I4/mmm Pt2Si(112) with 8.1 O atoms per nm², deposited at random and annealed, mean of 2 samples, 137 Å² surface cell; DFT (r2SCAN); d(Pt–O), mean over bonds between added atoms and substrate: 2.16 Å; d(Si–O), mean over bonds between added atoms and substrate: 1.62 Å